Formula  Theory  Remark  Result
ScAlN2(100) [wurtzite (11-20)] covered by Nb2C(100)  r2SCAN+rVV10  this method failed a lab check: work of separation  interfacial work of separation 2.58 J m-2
trigonal La2O3(0001) covered by BiPO4(0001)  r2SCAN+rVV10  -  interfacial work of separation 1.43 J m-2; smallest cross-interface atomic separation 2.11 Å; interface dipole barrier 1.38 eV
CdTe(110) covered by NbAs2(20-1)  r2SCAN+rVV10  this method failed a lab check: work of separation  interfacial work of separation 0.606 J m-2
Cu(100) covered by PaN(111), coincidence cell 2  r2SCAN+rVV10  -  interfacial work of separation 3.28 J m-2; smallest cross-interface atomic separation 2.71 Å; work function of PaN minus that of Cu -1.33 eV
Sr3P2O8(0001) covered by Ag(111)  r2SCAN+rVV10  this method failed a lab check: work of separation  interfacial work of separation 0.466 J m-2
P63/mmc Ru(10-11) on F-43m BAs(110)  r2SCAN+rVV10  this method failed a lab check: work of separation  interfacial work of separation 3.71 J m-2
ZrGe2(001) covered by Sn(100)  r2SCAN+rVV10  -  interfacial work of separation 1.19 J m-2; smallest cross-interface atomic separation 2.71 Å; work function of Sn minus that of ZrGe2 -0.174 eV
YNiSb(110) covered by SiGe(110)  r2SCAN+rVV10  -  interfacial work of separation 2.03 J m-2; smallest cross-interface atomic separation 2.26 Å; interface dipole barrier 1.41 eV
CsBr(110) covered by rhombohedral CuAlO2(01-12)  r2SCAN+rVV10  -  interfacial work of separation 0.591 J m-2; smallest cross-interface atomic separation 2.84 Å; interface dipole barrier 1.08 eV
ScTaO4(010) covered by GaAsO4(01-12)  r2SCAN+rVV10  -  interfacial work of separation 1.39 J m-2; smallest cross-interface atomic separation 1.95 Å; interface dipole barrier 1.25 eV
Pbam PbZrO3(001) on Pnma SrZrO3(010)  r2SCAN+rVV10  -  interfacial work of separation 2.78 J m-2; smallest cross-interface atomic separation 2.07 Å; interface dipole barrier 1.68 eV
P63mc MoN(10-10) on Pnma SrZrO3(010)  r2SCAN+rVV10  this method failed a lab check: work of separation  interfacial work of separation 2.30 J m-2
Pa-3 PdAs2(100) on Im-3m W(110)  r2SCAN+rVV10  -  interfacial work of separation 3.29 J m-2; smallest cross-interface atomic separation 2.46 Å; work function of PdAs2 minus that of W 0.206 eV
Pm-3m NbIr3(110) on P63/mmc BN(0001)  r2SCAN+rVV10  this method failed a lab check: work of separation  interfacial work of separation 0.793 J m-2
Ti5Si3(10-10) covered by Ta2N(10-10)  r2SCAN+rVV10  -  interfacial work of separation 4.69 J m-2; smallest cross-interface atomic separation 2.05 Å; work function of Ta2N minus that of Ti5Si3 0.602 eV
Cmc21 ZrGeTe4(010) on I-42d CuInSe2(110)  r2SCAN+rVV10  -  interfacial work of separation 0.292 J m-2; smallest cross-interface atomic separation 3.02 Å; interface dipole barrier -0.479 eV
VP(10-10) covered by hexagonal NbN(10-10)  r2SCAN+rVV10  -  interfacial work of separation 1.83 J m-2; smallest cross-interface atomic separation 1.70 Å; work function of NbN minus that of VP 0.624 eV
R-3m MgAl2Se4(0001) on Pmc21 ScAlN2(110) [wurtzite (10-10)], fit 2  r2SCAN+rVV10  -  interfacial work of separation 0.422 J m-2; smallest cross-interface atomic separation 3.13 Å; interface dipole barrier -0.0122 eV
SnS2(0001) covered by SrV2O6(100)  r2SCAN+rVV10  -  interfacial work of separation 0.122 J m-2; smallest cross-interface atomic separation 3.06 Å; interface dipole barrier -0.133 eV
MgF2(100) covered by Ag2SO4(111)  r2SCAN+rVV10  -  interfacial work of separation 0.398 J m-2; smallest cross-interface atomic separation 2.14 Å; interface dipole barrier -0.594 eV
LaB6(111) covered by CrO2(101)  r2SCAN+rVV10  -  interfacial work of separation 2.21 J m-2; smallest cross-interface atomic separation 1.40 Å; work function of CrO2 minus that of LaB6 2.08 eV
Y2C(10-14) covered by PtCoO2(0001), coincidence cell 3  r2SCAN+rVV10  -  interfacial work of separation 4.87 J m-2; smallest cross-interface atomic separation 2.06 Å; work function of PtCoO2 minus that of Y2C 2.23 eV
Sr2Ta2O7(010) covered by SrF2(110)  r2SCAN+rVV10  -  interfacial work of separation 1.46 J m-2; smallest cross-interface atomic separation 2.48 Å; interface dipole barrier -1.52 eV
hexagonal MoTe2(0001) covered by CaBr2(110)  r2SCAN+rVV10  -  interfacial work of separation 0.173 J m-2; smallest cross-interface atomic separation 3.57 Å; interface dipole barrier 0.0146 eV
RuGa2(111) covered by TaB2(10-11), coincidence cell 2  r2SCAN+rVV10  this method failed a lab check: work of separation  interfacial work of separation 2.23 J m-2
Ca3BN3(110) covered by AlN(11-20)  r2SCAN+rVV10  -  interfacial work of separation 1.84 J m-2; smallest cross-interface atomic separation 1.99 Å; interface dipole barrier 2.72 eV
I4/mmm Mn3Ga(112) on P6/mmm NbB2(0001), fit 2  r2SCAN+rVV10  -  interfacial work of separation 4.22 J m-2; smallest cross-interface atomic separation 2.60 Å; work function of Mn3Ga minus that of NbB2 -0.00203 eV
Na2PtO2(001) covered by YGa2(11-20)  r2SCAN+rVV10  this method failed a lab check: work of separation  interfacial work of separation 0.854 J m-2
SrTiO3(100) covered by Rb2HgO2(001)  r2SCAN+rVV10  -  interfacial work of separation 1.49 J m-2; smallest cross-interface atomic separation 2.17 Å; interface dipole barrier -4.90 eV
Pm-3m TbMg(110) on Fm-3m Cu(111), fit 4  r2SCAN+rVV10  -  interfacial work of separation 2.85 J m-2; smallest cross-interface atomic separation 2.51 Å; work function of TbMg minus that of Cu -1.24 eV
RbCl(100) covered by RuSb2(101)  r2SCAN+rVV10  -  interfacial work of separation 0.344 J m-2; smallest cross-interface atomic separation 3.17 Å; interface dipole barrier 1.34 eV
KMgF3(100) covered by InGaAs2(100) [zincblende (110)]  r2SCAN+rVV10  -  interfacial work of separation 0.361 J m-2; smallest cross-interface atomic separation 2.43 Å; interface dipole barrier 0.566 eV